DFT results

Calculations on InAgSr2 (space group Fm-3m, #225) with r²SCAN yield a formation energy of -0.4 eV/atom.
Calculations on V3Mn2Al3 (space group Immm) with r²SCAN yield an electrons per atom (filled shells, V 3d) of 4.0, a band centre from the Fermi level (filled shells, V 3d) of -1.65 eV, an electrons per atom (filled shells, Mn 3d) of 5.8, a band centre from the Fermi level (filled shells, Mn 3d) of -2.55 eV, an electrons per atom (filled shells, Al 3p) of 2.5 and a band centre from the Fermi level (filled shells, Al 3p) of -3.42 eV.
Calculations on FeNiIr4Ga2 (space group P4/mmm) with r²SCAN yield a states at the Fermi level per eV per atom of its element (Fe 3d) of 0.54, a states at the Fermi level per eV per atom of its element (Ni 3d) of 1.87, a states at the Fermi level per eV per atom of its element (Ir 5d) of 0.56, a states at the Fermi level per eV per atom of its element (Ga 4s) of 0.011 and a states at the Fermi level per eV per atom of its element (Ga 4p) of 0.097.
With r²SCAN, we obtain for AuAg3Mg4 (space group R-3m, #166) (remark: metallic, and in good metals electrons carry most of the heat) a bulk over shear modulus of 2.29, a longitudinal sound speed of 4.09 km/s, a transverse sound speed of 2.15 km/s, a mean sound speed of 2.40 km/s, a Debye temperature of 274 K and a minimum lattice thermal conductivity of 0.68 W/(m K).
Calculations on PuThBr6 (space group R-3, #148) with r2SCAN+U yield a mean Bader basin volume (Th) of 21.7 Å³, a mean Bader basin volume (Pu) of 25.2 Å³ and a mean Bader basin volume (Br) of 41.4 Å³.
With r²SCAN, we obtain for Ga2PdLa8 (space group C2/m, #12) a unscreened plasma energy of free electrons of 2.11 eV, a least unscreened plasma energy over polarisations of 1.78 eV, a lowest plasmon of 10.94 eV, a plasmonic quality −ε1/ε2 at 633 nm of 0.33, a sunlight absorbed by an opaque piece of 35 % and a daylight through a 10 nm film of 20 %.
Calculations on Li6Br5Cl (space group C2/m, #12) with r²SCAN yield an energy above hull of 11 meV/atom, a cohesive energy of 3.24 eV/atom and a density of 3.31 g/cm³.
With r²SCAN, we obtain for YZn11Ge (space group C2/m) a formation energy of -0.1 eV/atom.
With HSE, we obtain for C14H14Cl2CoN4 (space group P2_1, #4) a theoretical band gap of 4.4 eV.
With r²SCAN, we obtain for Cu4BaF12 (space group Im-3m, #229) an absorption of a small sphere in water (400 to 700 nm) of 26 μm²/μm³ and an absorption of a small sphere in water (700 to 1350 nm) of 21 μm²/μm³.
Calculations on PdAg2O2 (space group Immm, #71) with r²SCAN yield a hole mass (along a) of 0.32 m_e, a hole mass (along b) of 1.1 m_e and a hole mass (along c) of 13 m_e.
Calculations on MgLiCsPo2 (space group I-4m2, #119) with r2SCAN+rVV10 shifted to the HSE06 gap yield a refractive index at 589 nm (across c) of 2.61 and a refractive index at 589 nm (along c) of 2.63.
With r²SCAN, we obtain for Ti4AlC3 (space group P63/mmc) an electrons per atom (filled shells, Ti 3d) of 2.8, a band centre from the Fermi level (filled shells, Ti 3d) of -2.76 eV, an electrons per atom (filled shells, Al 3p) of 2.4, a band centre from the Fermi level (filled shells, Al 3p) of -2.48 eV, an electrons per atom (filled shells, C 2p) of 3.3 and a band centre from the Fermi level (filled shells, C 2p) of -3.28 eV.
With r²SCAN, we obtain for L12 InLa3 a mean Bader charge (La) of 0.58 e and a mean Bader charge (In) of -1.74 e.
Calculations on BaAgCuCl5 (space group C2/c) with r2SCAN+U+rVV10 yield a field gradient Vzz (Ag) of -4.32 ×10²¹ V/m², a field gradient's asymmetry (Ag) of 0.37, a field gradient Vzz (Ba) of 8.08 ×10²¹ V/m², a field gradient's asymmetry (Ba) of 0.12, a quadrupole coupling size (Ba) of 46.1 MHz and a highest NQR line (Ba) of 23.1 MHz.
With r²SCAN, we obtain for Ag2Ni2La3Si4 (space group Immm, #71) an electrons per atom (filled shells, La 5d) of 2.2, a band centre from the Fermi level (filled shells, La 5d) of -2.41 eV, an electrons per atom (filled shells, La 4f) of 0.2, a band centre from the Fermi level (filled shells, La 4f) of -1.92 eV, an electrons per atom (filled shells, Ni 3d) of 8.9 and a band centre from the Fermi level (filled shells, Ni 3d) of -2.08 eV.
Calculations on MoCa2NaF8 (space group Cmmm, #65) with r2SCAN+U yield a hole mass (along b) of 18 m_e.
Calculations on Pb2GeCl6 (space group P2_1/c, #14) with r2SCAN+rVV10 yield an electrons per atom (filled shells, Cl 3p) of 5.4 and a band centre from the valence band top (filled shells, Cl 3p) of -2.61 eV.
With r2SCAN+rVV10, we obtain for BiBa6Se2At3 (space group C2/m, #12) a field gradient Vzz (Bi) of 6.98 ×10²¹ V/m², a field gradient's asymmetry (Bi) of 0.07, a quadrupole coupling size (Bi) of 71.2 MHz, a highest NQR line (Bi) of 11.9 MHz, a field gradient Vzz (Se) of 1.94 ×10²¹ V/m² and a field gradient's asymmetry (Se) of 0.08.
With r²SCAN, we obtain for Ga7CuBa2 (space group P-4m2, #115) a colour CIELAB (L*) of 81, a colour CIELAB (a*) of 1, a colour CIELAB (b*) of 2 and a colour CIELAB (C*) of 2.
With HSE, we obtain for VLiI4 (space group P-1, #2) a theoretical band gap of 1.4 eV.
With r²SCAN, we obtain for SnInZn2Ba (space group P4/nmm, #129) a states at the Fermi level per eV per atom of its element (Ba 5d) of 0.37, a states at the Fermi level per eV per atom of its element (Zn 3d) of 0.011, a states at the Fermi level per eV per atom of its element (In 5s) of 0.057, a states at the Fermi level per eV per atom of its element (In 5p) of 0.47, a states at the Fermi level per eV per atom of its element (Sn 5s) of 0.017 and a states at the Fermi level per eV per atom of its element (Sn 5p) of 0.50.
With r2SCAN+rVV10 shifted to the HSE06 gap, we obtain for C10H24Cl4CuN4S2 (space group P-1, #2) a refractive index at long wavelengths of 1.70, an electronic permittivity of 2.91, a refractive index at 589 nm of 1.73, a birefringence at long wavelengths of 0.189, a birefringence at 589 nm of 0.215 and a Abbe number of 28.
Calculations on C12H10CuN6O3 (space group P-1) with r2SCAN+rVV10 yield a hole mass (along c) of 7.3 m_e.
With r²SCAN, we obtain for MgRhSn (space group P-62m) a plasma frequency of 4.59 eV, a rms Fermi velocity of 5.80 ×10⁵ m/s, a resistivity times mean free path of 15.0 ×10⁻¹⁶ Ω m², a lowest plasma frequency of 4.20 eV, a highest plasma frequency of 4.78 eV and a resistivity times mean free path along best axis of 13.3 ×10⁻¹⁶ Ω m².
With r²SCAN, we obtain for Pd3La2Ge (space group Fmmm, #69) a reflectance (450 nm) of 47 %, a reflectance (550 nm) of 44 %, a reflectance (633 nm) of 50 % and a reflectance (650 nm) of 51 %.
With r²SCAN, we obtain for Cu4PdLa (space group P-6m2, #187) an interband ε2 (0.5 eV) of 120, an interband ε2 (0.75 eV) of 76, an interband ε2 (1 eV) of 37, an interband ε2 (1.25 eV) of 21, an interband ε2 (1.5 eV) of 13 and an interband ε2 (2 eV) of 12.
With r²SCAN, we obtain for Au3Pd4Nb (space group I4/mmm, #139) an electrons per atom (filled shells, Nb 4d) of 4.0, a band centre from the Fermi level (filled shells, Nb 4d) of -3.37 eV, an electrons per atom (filled shells, Pd 4d) of 9.3, a band centre from the Fermi level (filled shells, Pd 4d) of -3.02 eV, an electrons per atom (filled shells, Au 5d) of 9.7 and a band centre from the Fermi level (filled shells, Au 5d) of -4.45 eV.
Calculations on PtPd6Cr2 (space group Fmmm, #69) with r²SCAN yield a field gradient Vzz (Cr) of 2.33 ×10²¹ V/m², a field gradient's asymmetry (Cr) of 0.18, a quadrupole coupling size (Cr) of 8.45 MHz and a highest NQR line (Cr) of 4.25 MHz.
Calculations on Ru5Ta2SiB2 (space group P4/mbm, #127) with r²SCAN yield a shear modulus of 168 GPa, a Young's modulus of 426 GPa, a Poisson ratio of 0.27, a density of 12.2 g/cm³, a hydrostatic bulk modulus of 308 GPa and a universal anisotropy index of 0.03.
Calculations on Rh2MgP (space group Pnma, #62) with r²SCAN yield a unscreened plasma energy of free electrons of 3.62 eV, a least unscreened plasma energy over polarisations of 2.55 eV, a lowest plasmon of 20.42 eV, a plasmonic quality −ε1/ε2 at 633 nm of 0.04, a sunlight absorbed by an opaque piece of 47 % and a daylight through a 10 nm film of 32 %.
Calculations on DyK3As2S8 (space group C2/c, #15) with r2SCAN+rVV10 shifted to the HSE06 gap (remark: 4f levels left out) yield an onset of direct absorption at 1 per μm of 3.16 eV, a theoretical onset above band gap of 0.39 eV, an onset of direct absorption at 10 per μm of 3.61 eV, a direct absorption at 589 nm of 0.00 per μm and an efficiency of an ideal solar cell 0.5 μm thick by direct absorption of 2.8 %.